First-principles data

A15 V3Au (Pm-3n), under biaxial strain of -1.2% in the (001) plane by PBEsol+SOC (remark: doubtful: the average over energy may be far from the value at the Fermi level itself, and can even change the other way) => density of states N(E) averaged over approximately E_F ± 0.2 eV 1.755 states/eV per atom
ZrAl2 (P6/mmm), -1.5% uniaxial strain along [1-100] by vdW-DF3-opt2 => density of states N(E) averaged over approximately E_F ± 0.2 eV 0.388 states/eV per atom, Fermi velocity averaged over the Fermi surface 6.277 10⁵ m/s, strain energy 2.109 meV/atom, uniaxial stress (+ tensile, − compressive) -2.657 GPa